First-principles data

We ran DD-PBE0 on r2SCAN geometries on an extra Cu atom in organosilicate glass (SiCOH) with one methyl group to each Si (charge +1, mean over cells) (remark: not checked against measurements; the glass is a bond-switching model; a saddle is unconfirmed) and found that its effective migration barrier over 10 Å, measured from the lowest site is 0.81 eV.
We ran r2SCAN+rVV10 on r2SCAN geometries on interstitial Sb in amorphous Al₂O₃ (total charge +1, sample mean over the set of cells) (remark: not checked against measurements; a learned potential made the glass; a lower path may be missing) and found that its effective migration barrier over 10 Å, measured from the lowest site is 4.65 eV.
When interstitial Li in amorphous GeO₂ (total charge +1, sample mean over the set of cells) is calculated with r2SCAN (remark: not checked against measurements; a learned potential made the glass), the effective migration barrier over 10 Å, measured from the lowest site is 0.74 eV.
We ran DD-PBE0 on r2SCAN geometries on interstitial Li in amorphous Zr₂Al₂O₇ (total charge 0, sample mean over the set of cells) (remark: not checked against measurements; a learned potential made the glass; a lower path may be missing; charge or spin leaves the guest in some cells) and found that its effective migration barrier over 10 Å, measured from the lowest site is 1.87 eV.
We ran PBEsol on r2SCAN geometries on interstitial Ru in amorphous Nb₂O₅ (total charge 0, sample mean over the set of cells) (remark: not checked against measurements; a learned potential made the glass) and found that its effective migration barrier over 10 Å, measured from the lowest site is 2.36 eV.
When a-SiOₓ, x = 1.5, with a single K interstitial (total charge +1, sample mean over the set of cells) is calculated with HSE06 on r2SCAN geometries (remark: not checked against measurements; the glass is a bond-switching model), the effective migration barrier over 10 Å, measured from the lowest site is 1.38 eV.
We ran DD-PBE0 on r2SCAN geometries on an extra Sn atom in amorphous AlN (charge +1, mean over cells) (remark: not checked against measurements; a learned potential made the glass; charge or spin leaves the guest in some cells) and found that its effective migration barrier over 10 Å, measured from the lowest site is 4.57 eV.
When interstitial Cs in amorphous Si₃N₄ (total charge +1, sample mean over the set of cells) is calculated with HSE06 on r2SCAN geometries (remark: not checked against measurements; a learned potential made the glass; the guest binds to a flaw of the glass in some cells; a lower path may be missing), the effective migration barrier over 10 Å, measured from the lowest site is 7.87 eV.
When a single Mg interstitial in silicon-rich amorphous SiN:H with 13% H content (total charge 0, sample mean over the set of cells) is calculated with PBEsol on r2SCAN geometries (remark: not checked against measurements; the glass is a bond-switching model; a lower path may be missing), the effective migration barrier over 10 Å, measured from the lowest site is 2.65 eV.
We ran DD-PBE0 on r2SCAN geometries on interstitial Li in amorphous Si₄O₅N₂ (total charge +1, sample mean over the set of cells) (remark: not checked against measurements; a learned potential made the glass) and found that its effective migration barrier over 10 Å, measured from the lowest site is 0.67 eV.
We ran PBEsol on r2SCAN geometries on an added Be atom in a-SiCN:H (H content 39 at.%) (total charge 0, sample mean over the set of cells) (remark: not checked against measurements; the glass is a bond-switching model; a lower path may be missing) and found that its effective migration barrier over 10 Å, measured from the lowest site is 3.28 eV.
We ran r2SCAN on a single Ca impurity atom in fluorosilicate glass (FSG) (SiOF) with 7% F (total charge +2, sample mean over the set of cells) (remark: not checked against measurements; the glass is a bond-switching model) and found that its effective migration barrier over 10 Å, measured from the lowest site is 0.96 eV.
When an extra Cu atom in amorphous SiOCN with 11% H (charge 0, mean over cells) is calculated with r2SCAN+rVV10 on r2SCAN geometries (remark: not checked against measurements; the glass is a bond-switching model), the effective migration barrier over 10 Å, measured from the lowest site is 1.76 eV.
When a single interstitial Co atom in a-SiOCN:H with 11% H (total charge 0, sample mean over the set of cells) is calculated with DD-PBE0 on r2SCAN geometries (remark: not checked against measurements; the glass is a bond-switching model; a lower path may be missing; an electronic state is unsure), the effective migration barrier over 10 Å, measured from the lowest site is 2.50 eV.
We ran DD-PBE0 on r2SCAN geometries on an extra Al atom in organosilicate glass (SiCOH) with one methyl group to three Si (charge 0, mean over cells) (remark: not checked against measurements; the glass is a bond-switching model; a lower path may be missing) and found that its effective migration barrier over 10 Å, measured from the lowest site is 2.58 eV.
We ran r2SCAN+rVV10 on r2SCAN geometries on an extra Ru atom in porous OSG (SiCOH) with CH3:Si = 2:3 (total charge +1, sample mean over the set of cells) (remark: not checked against measurements; the glass is a bond-switching model; a saddle is unconfirmed) and found that its effective migration barrier over 10 Å, measured from the lowest site is 0.95 eV.
We ran DD-PBE0 on r2SCAN geometries on interstitial Cu in amorphous La₂Si₂O₇ (total charge 0, sample mean over the set of cells) (remark: not checked against measurements; a learned potential made the glass; charge or spin leaves the guest in some cells) and found that its effective migration barrier over 10 Å, measured from the lowest site is 1.72 eV.
We ran r2SCAN+rVV10 on r2SCAN geometries on interstitial Mg in amorphous Al₂O₃ (total charge +2, sample mean over the set of cells) (remark: not checked against measurements; a learned potential made the glass; a lower path may be missing) and found that its effective migration barrier over 10 Å, measured from the lowest site is 2.89 eV.
We ran HSE06 on r2SCAN geometries on an extra Li atom in phosphosilicate glass with one P to eight Si (total charge +1, sample mean over the set of cells) (remark: not checked against measurements; the glass is a bond-switching model) and found that its effective migration barrier over 10 Å, measured from the lowest site is 0.89 eV.
We ran PBEsol on r2SCAN geometries on interstitial Cu in amorphous Zr₂Al₂O₇ (total charge +1, sample mean over the set of cells) (remark: not checked against measurements; a learned potential made the glass) and found that its effective migration barrier over 10 Å, measured from the lowest site is 1.38 eV.
We ran HSE06 on r2SCAN geometries on Co interstitial in carbon-doped oxide (SiCOH) with CH3:Si = 2:3 (total charge +1, sample mean over the set of cells) (remark: not checked against measurements; the glass is a bond-switching model) and found that its effective migration barrier over 10 Å, measured from the lowest site is 0.71 eV.
When one extra Ga atom in amorphous SiC:H containing 42% H (total charge 0, sample mean over the set of cells) is calculated with HSE06 on r2SCAN geometries (remark: not checked against measurements; the glass is a bond-switching model; charge or spin leaves the guest in some cells), the effective migration barrier over 10 Å, measured from the lowest site is 2.15 eV.
We ran r2SCAN on an extra Co atom in amorphous SiO2 (charge +1, mean over cells) (remark: this method missed its lab check; a learned potential made the glass) and found that its effective migration barrier over 10 Å, measured from the lowest site is 0.63 eV.
We ran HSE06 on r2SCAN geometries on interstitial Ru in amorphous Si₃N₄ (total charge +1, sample mean over the set of cells) (remark: not checked against measurements; a learned potential made the glass; the guest binds to a flaw of the glass in some cells; a lower path may be missing) and found that its effective migration barrier over 10 Å, measured from the lowest site is 3.62 eV.